Calculated properties

[DFT-r2SCAN] MnNiGe (space group Pnma), (001) surface, 14.0 Å film: net moment = 1.2 μB per atom